| Crystal | Case | Method | Remark | Result |
|---|---|---|---|---|
| In_P near the Al$_2$O$_3$/In-terminated InP(001) interface | 1.1 Å into the InP from interface 2, the lower cation-terminated (001) face of InP against Al2O3, at a site bonded to 4 In | hybrid DFT (HSE06) | one site in one model; a metastable level; includes a wider rearrangement of the stack; this method missed its lab check | (+3/+2) charge transition level above the VBM of amorphous Al$_2$O$_3$ 1.40 eV; E$_C$ − E$_t$ (+3/+2, a-Al$_2$O$_3$) 4.04 eV; +2/+1 CTL relative to the InP VBM 1.03 eV; thermodynamic transition level (+2/+1), energy below the conduction band edge of InP 0.29 eV; (+2/+1) charge transition level above the VBM of amorphous Al$_2$O$_3$ 2.34 eV; E$_C$ − E$_t$ (+2/+1, a-Al$_2$O$_3$) 3.10 eV |
| near-interface O vacancy with added NH, for a-Al$_2$O$_3$ on a-SiO$_2$ | a-Al$_2$O$_3$ side of interface 1, d = 0.6 Å | TASK | one site in one model; the glass itself may hold the carrier; the same calculation in HSE06 missed its lab check | (+1/0) charge transition level above the VBM of amorphous Al$_2$O$_3$ 0.44 eV |
| interstitial O near the interface of amorphous HfO2 on amorphous Al2O3 | 3.1 Å into the amorphous HfO2 from interface 1, bonded to 2 Hf + 1 O at charge +2, bonded to 3 Hf at charge -2 | hybrid DFT (HSE06) | one site in one model; a metastable level; includes a wider rearrangement of the stack; the defect moves or rebonds away from this site; not converged with the cell's size; this method missed its lab check | (-1/-2) charge transition level above the VBM of amorphous Al$_2$O$_3$ 1.29 eV; E$_C$ − E$_t$ (-1/-2, a-Al$_2$O$_3$) 4.15 eV |
| V_As near the interface of Al$_2$O$_3$ with cation-terminated In$_{0.5}$Ga$_{0.5}$As(001) | d = 7.9 Å from interface 1 on the In$_{0.5}$Ga$_{0.5}$As side, upper In$_{0.5}$Ga$_{0.5}$As (001) face with cation termination contacting Al$_2$O$_3$, 2×Ga + 2×In coordination | hybrid DFT (HSE06) | one site in one model; one charge is only metastable; the defect moves or rebonds away from this site; not converged with the cell's size; this method missed its lab check | (-2/-3) charge transition level above the VBM of amorphous Al$_2$O$_3$ 3.39 eV; E$_C$ − E$_t$ (-2/-3, a-Al$_2$O$_3$) 2.05 eV |